Computed values

| compound | symmetry | method | result |
|---|---|---|---|
| ordered W0.5Mo0.5O3 | Cmm2 | r2SCAN | ΔEf -2.21 eV/atom |
| TaVO4 | Cmmm | r2SCAN | near-Fermi-level density of states (DOS, window half-width ≈ 0.2 eV) 0.329 states/eV per atom; spin polarization near the Fermi level 99.76 %; max. atomic spin moment ms 1.832 Bohr magnetons |